{"compound": "MnRhAl2", "space_group": "P4/mmm", "method": "r2SCAN meta-GGA", "net spin moment [μB/atom]": 0.6}
{"compound": "InTi3N3", "space_group": "P4/mmm, no. 123", "method": "r2SCAN meta-GGA", "net spin moment [μB/atom]": 0.0}
{"compound": "BaLaMgF7", "space_group": "P2_1/c, no. 14", "system": "non-spin-polarized", "method": "r2SCAN+U", "E_f [eV atom⁻¹]": -4.2}
{"compound": "CaLaNi6Cu4", "space_group": "P6/mmm, no. 191", "method": "DFT (PBEsol)", "rigidity modulus [GPa]": 63, "Young's modulus E [GPa]": 164}
{"compound": "HfVF6(100) surface", "space_group": "Fm-3m, no. 225", "method": "r2SCAN meta-GGA", "E_vac − E_VBM [eV]": 4.7}
{"compound": "NaSrCd2GeBi", "space_group": "P2_1/m, no. 11", "method": "r2SCAN+rVV10", "net spin moment [μB/atom]": 0.0}
{"compound": "NaSrOsSiO6", "space_group": "F-43m, no. 216", "method": "HSE06 hybrid DFT", "calculated band gap [eV]": 2.2}
{"compound": "Al2W2O9", "space_group": "P-1", "system": "no spin", "method": "r2SCAN+rVV10", "E_f [eV atom⁻¹]": -2.6}
{"compound": "Ta2MoO6", "space_group": "P-31m, no. 162", "method": "r2SCAN+U", "calculated density [g cm⁻³]": 8.58, "formation energy with respect to competing phases [meV/atom]": 143}
{"compound": "Sc2I2Br", "space_group": "C2/m, no. 12", "method": "r2SCAN+D4", "remark": "the crystal is unstable", "iodine loss energy referenced to the elemental solid [eV per I atom]": 1.93}
{"compound": "Y4Fe3CoB4", "space_group": "P-42m", "method": "r2SCAN meta-GGA", "calculated density [g cm⁻³]": 5.46, "formation energy with respect to competing phases [meV/atom]": 46, "cohesive energy [eV atom⁻¹]": 5.32, "N(EF) [per eV per atom]": 0.56}
{"compound": "V2SiO4", "space_group": "Pnma, no. 62", "method": "HSE06 hybrid DFT", "calculated band gap [eV]": 3.0}
{"compound": "AlSbO4", "space_group": "P-421m", "system": "(110) surface", "method": "r2SCAN+rVV10", "surface energy per unit area [J m⁻²]": 1.6}
{"compound": "MnCoB(201) surface", "space_group": "Pmma, no. 51", "method": "r2SCAN meta-GGA", "surface energy per unit area [J m⁻²]": 2.7}
{"compound": "Zn2InRuO6", "space_group": "R3, no. 146", "method": "r2SCAN meta-GGA", "largest atomic magnetic moment [Bohr magnetons]": 1.56, "saturation magnetic polarisation Js [T]": 0.00, "energy advantage of parallel spin alignment over the best alternative arrangement [meV per magnetic atom]": -23}
{"compound": "Rb12GaGe4NbS18", "space_group": "Cm, no. 8", "system": "start: r²SCAN", "method": "derived from DFT (r2SCAN)", "Eg (r2SCAN starting point of G0W0) [eV]": 0.80}